Computed values

Bi replacing Se in a sheet of GaSe (gallium selenide) (1 in 18) was studied in PBE, where its substitution energy equals 2.34 eV.
Te replacing P (4-fold site) in rhombohedral InBP2 (space group R3m) (1 in 14) was studied in PBEsol, where its substitution energy equals 1.76 eV.
In replacing Sn (site 2 of 2) in monoclinic Ag-Cu-Sn compound Ag5CuSn2 (space group Pm) (1 in 8) was studied in r²SCAN (remark: doubtful: it includes the strain energy of another functional's geometry), where its substitution energy equals -0.37 eV.
Within PBEsol, Zn replacing Cu in rhombohedral InCu3O2 (indium copper oxide) (space group R-3m) (1 in 12) is found to have a substitution energy of 0.00 eV.
Within r²SCAN, Na replacing Ca in rhombohedral CsCaH3 (cesium calcium hydride) (space group R-3m) (under -1% of biaxial strain in the (111) plane (on the ordered crystal's own axes), 1 in 7) is found to have a substitution energy of 3.90 eV.
Mg replacing Si (site 2 of 5) in trigonal SnSi5 (tin silicide) (space group P3m1) (1 in 20) was studied in PBE+SOC, where its substitution energy equals 1.28 eV.
Within LDA, N replacing F in trigonal Ag2F (silver subfluoride) (space group P-3m1) (1 in 9) is found to have a substitution energy of 5.36 eV.
As substituting for S in CuBiSCl2 (space group Cmcm) (1 in 6) was studied in PBE+D3 (remark: doubtful: it includes the strain energy of another functional's geometry), where its substitution energy equals 1.67 eV.
Bi replacing Pb (site 1 of 2) in rhombohedral Pb3CdSe4 (lead cadmium selenide) (space group R-3m) (1 in 12) was studied in PBE (remark: doubtful: it includes the strain energy of another functional's geometry), where its substitution energy equals 0.80 eV.
P replacing Ge in trigonal ordered Ge0.25Si0.75 (space group P3m1) (under -1.5% of biaxial strain in the (0001) plane, 1 in 9) was studied in PET-OMat-S (machine-learned potential), where its substitution energy equals -0.09 eV.
Within r²SCAN, Ga replacing Al in alpha-alumina (space group R-3c) (1 in 16) is found to have a substitution energy of 3.33 eV.
Within r²SCAN, Sb replacing Ge (site 3 of 4) in monoclinic Si2CGe (space group Cm) (1 in 8) (remark: doubtful: it includes the strain energy of another functional's geometry) is found to have a substitution energy of 1.88 eV.
Within PET-MAD-S 1.6 (machine-learned potential), In substituting for Sn in Pt6GaSn (space group P4/mmm) (1 in 4) is found to have a substitution energy of -0.25 eV.
Within MACE-MPA-0 (machine-learned potential), Al substituting for Ga in BaLaGaO4 (space group P212121) (1 in 4) is found to have a substitution energy of -2.79 eV.
Sn replacing Al (site 1 of 5) in trigonal GaAl5Sb6 (gallium aluminum antimonide) (space group P3m1) (1 in 15) was studied in r²SCAN (remark: doubtful), where its substitution energy equals 1.27 eV.
Within PET-MAD-S 1.6 (machine-learned potential), Te substituting for Se (site 3 of 4) in HfSn3Se8 (space group P2/m) (1 in 16) (remark: doubtful: it includes the strain energy of another functional's geometry) is found to have a substitution energy of 0.57 eV.
Within LDA, S replacing Se (next to 3 Sb) in a sheet of Bi2Sb4Se6Te3 (1 in 12) (remark: doubtful: it includes the strain energy of another functional's geometry) is found to have a substitution energy of -0.04 eV.
Within LDA, S substituting for Bi (site 2 of 2) in Ga4Bi3Sb (space group I4mm) (1 in 12) (remark: doubtful: it includes the strain energy of another functional's geometry) is found to have a substitution energy of -0.95 eV.
Within AM05, Si replacing Ga in rhombohedral ordered In0.75Ga0.25As (space group R3m) (1 in 4) (remark: doubtful: it includes the strain energy of another functional's geometry) is found to have a substitution energy of 1.15 eV.
Within PBE, N replacing O (next to 3 Mg and 3 Zn) in monoclinic ordered Mg0.75Zn0.25O (space group P21/m) (1 in 16) is found to have a substitution energy of 5.03 eV.
Bi replacing Ge in monoclinic GeSi5 (space group C2/m) (1 in 6) was studied in LDA (remark: doubtful: it includes the strain energy of another functional's geometry), where its substitution energy equals 1.40 eV.
Within PBE, Ga replacing Mo in hexagonal TaMoO4 (tantalum molybdenum oxide) (space group P-6m2) (1 in 4) (remark: doubtful: it includes the strain energy of another functional's geometry) is found to have a substitution energy of 4.07 eV.
Te replacing Br in antifluorite potassium hexabromoplatinate(IV) (1 in 24) was studied in LDA (remark: doubtful), where its substitution energy equals 1.61 eV.
Cl replacing S in hexagonal MoTaS2Se2 (space group P-6m2) (under -3% of biaxial strain in the (0001) plane (on the ordered crystal's own axes), 1 in 8) was studied in rev-vdW-DF2, where its substitution energy equals 0.97 eV.
Within PBEsol, Fe replacing Ga (site 1 of 2) in trigonal InGa2Al3N6 (indium gallium aluminum nitride) (space group P3m1) (1 in 6) (remark: doubtful) is found to have a substitution energy of 2.05 eV.
Bi replacing Ge (site 2 of 2) in tetragonal ordered Hf0.5Zr0.5GeO4 (space group I-4) (1 in 4) was studied in PBEsol (remark: doubtful: it includes the strain energy of another functional's geometry), where its substitution energy equals 3.64 eV.
Within MACE-MPA-0 (machine-learned potential), Si replacing N (site 1 of 3) in monoclinic Al4N3P (space group Pm) (under +1.5% of biaxial strain in the (001) plane (on the ordered crystal's own axes), 1 in 12) is found to have a substitution energy of 4.59 eV.
Vanadium replacing Zr in hexagonal ZrMoS4 (zirconium molybdenum sulfide) (space group P-6m2) (1 in 4) was studied in PBE+D3(BJ), where its substitution energy equals 1.21 eV.
Al substituting for Si (site 2 of 3) in Ge7Si3 (space group Cm) (1 in 9) was studied in LDA (remark: doubtful: it includes the strain energy of another functional's geometry), where its substitution energy equals 0.33 eV.
Cd replacing Al (site 2 of 5) in trigonal ordered W0.5Mo0.5Al5 (space group P312) (1 in 30) was studied in r²SCAN, where its substitution energy equals 1.62 eV.
Ge replacing Bi in rhombohedral BiRuO3 (bismuth ruthenium oxide) (space group R3c) (1 in 6) was studied in PBE, where its substitution energy equals 0.32 eV.
Ge replacing P in orthorhombic ordered AlP0.25Sb0.75 (space group Pmm2) (under +2% of biaxial strain in the (001) plane, 1 in 4) was studied in MACE-MPA-0 (machine-learned potential), where its substitution energy equals 1.18 eV.